First-principles data

Calculations on the reactant complex of the gas-phase ligand exchange Mo(N(CH3)2)4 + AlCl3 → Mo(N(CH3)2)3Cl + Al(N(CH3)2)Cl2 (singlet) with ωB97X-V (remark: spin-contaminated) yield an overall charge on the first reactant's atoms by Hirshfeld (stockholder) partitioning of 0.28 e.
With RPBE//r2SCAN+rVV10, we obtain for the etch step SF6(g) → 2 F (each on 2 Ru) + SF4 (on 1 Ru), where the SF4 is held only through its F, with no bond from its S to the surface (SF6 breaking its S-F bond) on bare Ru(10-10) (0.92 nm² cell) (remark: not checked against measurements; its electronic state is in doubt; r2SCAN+rVV10's magnetism here may be an artefact) an adsorption energy of the unreacted molecule (negative = exothermic) of 0.26 eV and a reaction energy relative to the separated reactants of -2.48 eV.
With rev-vdW-DF2, we obtain for the band of the C-H stretch of CH3 bonded to Si (the lower in wavenumber of 2 such; one mode per cell) at the reacting site after the step SiMe3Cl → SiMe3* + Cl* on α-Al2O3(0001) surface without adsorbates (1.4 nm² cell) (remark: not checked against measurements; other bonds also changed, which the equation doesn't show; the product may have lower forms) an IIR per cell (E ⊥ surface) of 21 km/mol.
Calculations on the band of the C-C stretch of CH2 bonded to C and Si (mixed with the C-C stretch of CH3 bonded to C; rock of CH3 bonded to C; the lower in wavenumber of 2 such; one mode per cell) at the reacting site after the step O-H* + Si(nPr)Cl3 → O-Si(nPr)Cl2* + HCl on hydroxylated m-HfO2(-111) surface (OH coverage: 2.3 nm⁻² terminal, 2.3 nm⁻² bridging) (1.3 nm² cell) with PBEsol (remark: not checked against measurements; the product may have lower forms) yield an IIR per cell (E ⊥ surface) of 11 km/mol.
Calculations on a C atom (in C2H5S; bonded to 3 H and C) of reacted EtSH (split into C2H5S (on Y) and H (on O)) on clean Y2O3(111) (bixbyite, space group Ia-3) (coverage 0.52 per nm²) with r2SCAN on r2SCAN+rVV10 geometries (remark: other products may be lower) yield a ground-state QTAIM charge of C of 0.02 e, a final-state partial charge on C from Bader analysis, including the charge of the core hole of -1.11 e and an adsorbate Bader electron gain in the core-hole state (overstates charge transfer) of 0.12.
Calculations on oxygen interstitial defect in a-Ga-Zn-O, Ga/Zn = 1/2 (at a site where it rests at charge 0 as a peroxide ion, with O bonded to Zn at 1.96 Å, Ga at 1.98 Å, and O bonded to Ga at 1.89 Å, Zn at 2.08 Å) with HSE06 (remark: a learned potential made the glass; not checked against measurements, and a related check on crystals missed; a single hole may be bound too weakly; one site in one model) yield a (0/-) CTL below the CBM of 1.51 eV, a (-/2-) CTL below the CBM of 1.81 eV, a (0/-) CTL above the VBM of 1.26 eV and a (-/2-) CTL above the VBM of 0.96 eV.
Calculations on an Al-terminated NiAl(100) slab with adsorbed acac (1.49 nm² cell, acac: acetylacetonate) with RPBE//rev-vdW-DF2 (remark: not checked against measurements; at best metastable in rev-vdW-DF2; a forced packing, past saturation) yield a mean energy of formation per adspecies at a surface density of 4.7 nm⁻², relative to CH4(g), H2O(g) and H2(g) of 6.19 eV.
With PBEsol ΔSCF on r2SCAN+rVV10 geometries, we obtain for a surface Cl atom (bonded to Ti of the adsorbate; 0.8 Å below the adsorbate-free surface's top heavy atom) beside reacted Ti(OMe)4 (turned into C4H12ClO4Ti (with Cl from the slab, on Si)) on chlorine-passivated Si(100)-2×1 surface with a single Cl on every dimer atom (coverage 0.85 per nm²) (remark: its lab check passed, but had no case like this; other products may be lower) an EB(Cl 2p3/2) (adsorbate-free surface E_vac = 0, calibrated to one experimental line) of 203.53 eV.
With optB88-vdW//rev-vdW-DF2, we obtain for CH3CH2I* → CH2CH2I* + H* on Mo(110) already carrying 1.8 × 10¹⁴ CH2CHCHCH2/cm² (1.12 nm² cell) (remark: the same calculation in rev-vdW-DF2 missed its lab check on clean surfaces' barriers; the layer has a lower arrangement that the search missed; the clean surface's value is doubtful; the saddle is mainly another motion than the bond's breaking; further bonds break past the saddle) a ΔETS relative to the clean surface (gas-phase reference for both) of 0.20 eV.
Calculations on the hydrogen-oxygen pair (H_i–O_i) in zinc-blende Si0.5Ge0.5 (an ordered alloy, net spin 0 μB at charge +1 and 1 μB at charge 0, in a metastable form at charge +1) with HISS (remark: one charge is never the lowest (negative U); such values missed their lab check) yield a vertical PL energy, conduction band electron captured by the defect at q = +1 of 0.15 eV, a vertical electron photoionization energy of the defect in charge state 0 of 1.28 eV, a vertical emission energy for recombination of a valence band hole with the defect in charge state 0 of 0.08 eV and a vertical photoionization energy for hole emission from charge state +1 of 1.21 eV.
Calculations on the reaction O-H* + AlMe3 → O-AlMe2* + CH4 (first ligand exchange) on 4H-SiC(0001), with one OH on each top Si atom (0.98 nm² cell) with transition-state theory on rev-vdW-DF2//r2SCAN+rVV10 (remark: r2SCAN+rVV10 missed its lab check on barriers; a lower path may exist; on the hexagonally stacked one of this polytype's two terraces) yield a log10 of the pseudo-first-order rate constant (s⁻¹) for reaction of a free site with the gas at 1 Torr and 100 °C of 2.5, a log10 of the pseudo-first-order rate constant (s⁻¹) for reaction of a free site with the gas at 1 Torr and 200 °C of 1.7, a log10 of the pseudo-first-order rate constant (s⁻¹) for reaction of a free site with the gas at 1 Torr and 300 °C of 1.2, a log10 of the pseudo-first-order rate constant (s⁻¹) for reaction of a free site with the gas at 1 Torr and 400 °C of 0.8, a lg(k/s⁻¹) for passage over the barrier from the adsorbed state at 100 °C of 8.0 and a lg(k/s⁻¹) for passage over the barrier from the adsorbed state at 200 °C of 8.9.
With RPBE ΔSCF on r2SCAN+rVV10 geometries, we obtain for a C atom (in C5O5W; bonded to O and W; one of 3 alike) of the adsorbed product of the step W(CO)6 → W(CO)5* + CO* on bare Ir(111) surface (coverage 0.98 per nm²) (remark: its lab check passed, but had no case like this; the product may have lower forms) a C 1s core-level binding energy relative to EF (calibrated against one experimental peak) of 285.50 eV.